| Compound | Space group | Case | Theory | Result |
|---|---|---|---|---|
| Heusler Co2FeGe | Fm-3m | - | r2SCAN | least plasma energy over polarisations 5.92 eV; ratio of the second-greatest to the greatest of the three principal plasma energies 1; share of sunlight that a flat surface absorbs 42 %; transmittance of daylight through a film 10 nm thick 13 %; plasmonic quality −ε1/ε2 at 633 nm 0.00; reflectance at 633 nm 57 % |
| inverse perovskite Tm3InN | - | - | r²SCAN+rVV10 | least plasma energy over polarisations 3.38 eV; ratio of the second-greatest to the greatest of the three principal plasma energies 1; share of sunlight that a flat surface absorbs 52 %; transmittance of daylight through a film 200 nm thick 0.00 %; plasmonic quality −ε1/ε2 at 555 nm 0.00; reflectance at 555 nm 52 % |
| Mg5Ga2 | Ibam | wavelength: 633, thickness: 10 | r2SCAN | least plasma energy over polarisations 5.01 eV; ratio of the second-greatest to the greatest of the three principal plasma energies 0.96; reflectance at 633 nm 75 %; plasmonic quality −ε1/ε2 at 633 nm 0.55; lightness L* 90; redness a* 1 |
| HgSbAs | R3m | - | r2SCAN | least plasma energy over polarisations 2.09 eV; ratio of the second-greatest to the greatest of the three principal plasma energies 0.83; share of sunlight that a flat surface absorbs 56 %; transmittance of daylight through a film 10 nm thick 22 %; plasmonic quality −ε1/ε2 at 633 nm 0.00; reflectance at 633 nm 44 % |